First-principles data

Calculations on a Zn atom (bonded to 4 O; 2.95 Å from the defect) at interstitial H (charge -1; as H on metal; nearest metals Zn at 1.7 Å, Zn at 1.8 Å, Zn at 2.9 Å, Zn at 3.0 Å and Ga at 3.1 Å) in non-crystalline Ga-Zn oxide of metal composition Ga:Zn = 1:5 with DFT (r2SCAN) (remark: such values missed their lab check; a learned potential made the glass; usually not the lowest form at this charge) yield a quadrupole coupling C_Q of ⁶⁷Zn of -21.4 MHz and a field-gradient asymmetry η of 0.62.
Calculations on a Zn atom (bonded to 4 O; 3.19 Å from the defect) at an O vacancy with one H 2.5 Å away (charge -1; as H on metal; the missing O was bonded to 1 In and 3 Zn; the metals nearest to the vacant site are In at 1.6 Å, Zn at 1.8 Å, Zn at 1.8 Å, Zn at 2.1 Å and In at 3.4 Å) in amorphous In-Zn oxide (In:Zn = 1:2) with HSE06 on r2SCAN geometries (remark: such values missed their lab check; a learned potential made the glass; it may ionize in a larger cell; metals trap two of the electrons, and in HSE06 such forms are almost never as stable as charge +1) yield a quadrupole coupling C_Q of ⁶⁷Zn of 22.2 MHz.
With LAK on r2SCAN geometries, we obtain for a Zn atom (bonded to 4 O; 2.31 Å from the defect) at an O vacancy (charge 0; the missing O was bonded to 1 Ga and 3 Zn; nearest metals Zn at 1.6 Å, Zn at 1.7 Å, Ga at 1.8 Å, Zn at 2.3 Å and Zn at 3.5 Å) in non-crystalline Ga-Zn oxide of metal composition Ga:Zn = 1:2 (remark: such values missed their lab check; a learned potential made the glass) a quadrupole coupling C_Q of ⁶⁷Zn of 29.4 MHz.
With DFT (r2SCAN), we obtain for a Zn atom (bonded to 5 O; to 4 O without the defect; 2.28 Å from the defect) at interstitial H (charge -1; as a hydroxyl; nearest metals Zn at 2.3 Å, Zn at 2.5 Å, Zn at 2.5 Å, Zn at 2.5 Å and In at 2.8 Å) in amorphous In-Zn oxide (In:Zn = 1:5) (remark: such values missed their lab check; a learned potential made the glass; it may ionize in a larger cell; metals trap two of the electrons, and in HSE06 such forms are almost never as stable as charge +1; includes a lasting rearrangement of the glass) a quadrupole coupling C_Q of ⁶⁷Zn of -18.4 MHz and a field-gradient asymmetry η of 0.83.